Computed values

- polar o-ZrO2 with 18.8% of the cations replaced by Yb and 4.69% of the O sites left vacant as compensation, fully relaxed (zero stress), one Zr26Yb6O61 SQS realization, single ferroelectric domain, Voigt axes 1 ∥ long lattice vector and 3 ∥ P counted from fluorite: DFT-r2SCAN (remark: not checked against measurements; the polar phase is strongly distorted) piezoelectric strain coefficient d31 2.5 pm/V, piezoelectric strain coefficient d32 -3.3 pm/V, piezoelectric strain coefficient d15 2.8 pm/V, piezoelectric strain coefficient d24 8.9 pm/V
- bare W(110) vs. amorphous Si3N4, NH2 and NH densities 4.3 and 4.3 nm⁻², initial uptake of (tert-butylimido)tris(dimethylamido)tantalum after the inhibitor (dimethylamino)trimethylsilane (100 Pa; a full layer wherever it stays), precursor gas at 10 Pa: transition-state theory on rev-vdW-DF2//r2SCAN+rVV10 (no better than guessing on published processes) (remark: this method missed its lab check on sticking probabilities; first steps on ideal surfaces, not a film's selectivity; one patch of a glass that a learned potential made; the slab has a lower form; this approach missed its lab check on selectivity; uptake on W(110) is rough) log10 of the W(110)/Si3N4 uptake rate ratio at 150 °C -16.5, log10 of the W(110)/Si3N4 uptake rate ratio at 250 °C -13.8, log10 of the W(110)/Si3N4 uptake rate ratio at 350 °C -12.0
- gas-phase bond cleavage in HfF3(NH3)⁻ yielding HfF2(NH3) + F⁻: ωB97M-V//ωB97X-D3(BJ) (remark: not checked against measurements; the spin-orbit correction may lower a closed shell slightly too much) dissociation energy (T = 0 K) 3.97 eV
- pre-reaction complex of the gas-phase silylation ScBr3 + Si2H6 → Sc(SiH3)Br2 + SiH3Br, in the singlet electronic state: r2SCAN-D4//ωB97X-D3(BJ) (remark: not checked against measurements) relative enthalpy ΔH at 298 K (isolated reactants taken as zero) -47.5 kJ/mol
- amorphous 1:1:4 indium-gallium-zinc oxide, O atom (bonded to 3 In and 1 Ga at 2.09 to 2.29 Å), undefected host, quenched structure no. 1: LAK on r2SCAN geometries (remark: such values missed their lab check; a learned potential made the glass) C_Q(¹⁷O) -1.74 MHz
- gaseous Ti(OH)4, name: tetrahydroxotitanium: B2GP-PLYP-D3(BJ)//ωB97X-D3(BJ) (remark: not checked against measurements) vertical IP 11.45 eV, adiabatic ionisation potential (AIP) 10.34 eV, adiabatic electron affinity 0.32 eV, E(neutral) − E(anion) at the anion's equilibrium geometry 1.14 eV
- elementary step CHC(C)C* + * → CCC* + CH* on Ni(111): harmonic transition-state theory on r2SCAN+rVV10//rev-vdW-DF2 (remark: the same calculation in rev-vdW-DF2 missed its lab check on barriers) 200 °C forward rate constant, log10(k/s⁻¹) 10.0, 300 °C forward rate constant, log10(k/s⁻¹) 10.6, 400 °C forward rate constant, log10(k/s⁻¹) 11.1, log10 kb (s⁻¹ per site, unit coverages) at 300 °C 5.1
- amorphous form of InGaZnO4, Ga atom (bonded to 5 O at 1.88 to 1.99 Å), undefected host, quenched structure no. 2: LAK on r2SCAN geometries (remark: such values missed their lab check; a learned potential made the glass) quadrupole interaction constant C_Q of the ⁷¹Ga nucleus 28.4 MHz